| formula | space group | theory | result |
|---|---|---|---|
| trigonal BaPbCdBr6 | #163 | r²SCAN+rVV10 | electric field gradient (EFG) Vzz at cadmium nuclei -0.43 ×10²¹ V/m²; Cd quadrupolar asymmetry parameter ηQ 0.00; electric field gradient (EFG) Vzz at bromine nuclei -14.8 ×10²¹ V/m²; Br quadrupolar asymmetry parameter ηQ 0.42; modulus of the bromine nuclear quadrupole coupling e²Qq/h 111 MHz; Br NQR frequency ν_NQR (highest line) 57.0 MHz |
| tetragonal ordered BaZn2Sn0.5Si1.5 | #115 | r2SCAN | electric field gradient (EFG) Vzz at barium nuclei 4.62 ×10²¹ V/m²; Ba quadrupolar asymmetry parameter ηQ 0.06; modulus of the barium nuclear quadrupole coupling e²Qq/h 26.3 MHz; Ba NQR frequency ν_NQR (highest line) 13.2 MHz; electric field gradient (EFG) Vzz at tin nuclei -22.8 ×10²¹ V/m²; Sn quadrupolar asymmetry parameter ηQ 0.00 |
| orthorhombic V6Mn5Ga | #71 | r2SCAN | electric field gradient (EFG) Vzz at gallium nuclei -0.41 ×10²¹ V/m²; Ga quadrupolar asymmetry parameter ηQ 0.35; modulus of the gallium nuclear quadrupole coupling e²Qq/h 1.71 MHz; Ga NQR frequency ν_NQR (highest line) 0.871 MHz |
| trigonal ordered LaNi2In0.5Al0.5 | #164 | r2SCAN | electric field gradient (EFG) Vzz at lanthanum nuclei -6.39 ×10²¹ V/m²; La quadrupolar asymmetry parameter ηQ 0.00; modulus of the lanthanum nuclear quadrupole coupling e²Qq/h 31.8 MHz; La NQR frequency ν_NQR (highest line) 6.82 MHz; electric field gradient (EFG) Vzz at indium nuclei 21.0 ×10²¹ V/m²; In quadrupolar asymmetry parameter ηQ 0.00 |
| orthorhombic La5PtSb2 | #55 | r²SCAN+rVV10 | electric field gradient (EFG) Vzz at antimony nuclei -3.92 ×10²¹ V/m²; Sb quadrupolar asymmetry parameter ηQ 0.34; modulus of the antimony nuclear quadrupole coupling e²Qq/h 51.4 MHz; Sb NQR frequency ν_NQR (highest line) 15.1 MHz |
| triclinic ordered Ga0.5Al0.5 | #2 | r2SCAN | electric field gradient (EFG) Vzz at gallium nuclei -2.35 ×10²¹ V/m²; Ga quadrupolar asymmetry parameter ηQ 0.07; modulus of the gallium nuclear quadrupole coupling e²Qq/h 9.71 MHz; Ga NQR frequency ν_NQR (highest line) 4.86 MHz; electric field gradient (EFG) Vzz at aluminum nuclei 0.38 ×10²¹ V/m²; Al quadrupolar asymmetry parameter ηQ 0.18 |
| ScMgRuPd | P4mm | r2SCAN | electric field gradient (EFG) Vzz at scandium nuclei 0.84 ×10²¹ V/m²; Sc quadrupolar asymmetry parameter ηQ 0.00; modulus of the scandium nuclear quadrupole coupling e²Qq/h 4.49 MHz; Sc NQR frequency ν_NQR (highest line) 0.963 MHz; electric field gradient (EFG) Vzz at magnesium nuclei 0.19 ×10²¹ V/m²; Mg quadrupolar asymmetry parameter ηQ 0.00 |
| Y2Co2B2C | C2/m | r2SCAN | electric field gradient (EFG) Vzz at yttrium nuclei 4.61 ×10²¹ V/m²; Y quadrupolar asymmetry parameter ηQ 0.35; electric field gradient (EFG) Vzz at cobalt nuclei -1.83 ×10²¹ V/m²; Co quadrupolar asymmetry parameter ηQ 0.17; modulus of the cobalt nuclear quadrupole coupling e²Qq/h 18.6 MHz; Co NQR frequency ν_NQR (highest line) 3.98 MHz |
| orthorhombic WAl2 | #63 | r2SCAN | electric field gradient (EFG) Vzz at tungsten nuclei -26.3 ×10²¹ V/m²; W quadrupolar asymmetry parameter ηQ 0.43 |
| monoclinic SrBiCoRuO6 | #7 | r²SCAN+U | electric field gradient (EFG) Vzz at strontium nuclei 3.82 ×10²¹ V/m²; Sr quadrupolar asymmetry parameter ηQ 0.61; modulus of the strontium nuclear quadrupole coupling e²Qq/h 28.1 MHz; Sr NQR frequency ν_NQR (highest line) 4.55 MHz; electric field gradient (EFG) Vzz at bismuth nuclei -20.3 ×10²¹ V/m²; Bi quadrupolar asymmetry parameter ηQ 0.40 |
| SrNiZn2 | R-3m | r2SCAN | electric field gradient (EFG) Vzz at strontium nuclei -6.15 ×10²¹ V/m²; Sr quadrupolar asymmetry parameter ηQ 0.00; modulus of the strontium nuclear quadrupole coupling e²Qq/h 45.4 MHz; Sr NQR frequency ν_NQR (highest line) 7.56 MHz; electric field gradient (EFG) Vzz at nickel nuclei 2.01 ×10²¹ V/m²; Ni quadrupolar asymmetry parameter ηQ 0.00 |
| rhombohedral KAg2YBr6 | #146 | r²SCAN+rVV10 | electric field gradient (EFG) Vzz at potassium nuclei 0.57 ×10²¹ V/m²; K quadrupolar asymmetry parameter ηQ 0.00; modulus of the potassium nuclear quadrupole coupling e²Qq/h 0.830 MHz; K NQR frequency ν_NQR (highest line) 0.415 MHz; electric field gradient (EFG) Vzz at yttrium nuclei -0.152 ×10²¹ V/m²; Y quadrupolar asymmetry parameter ηQ 0.00 |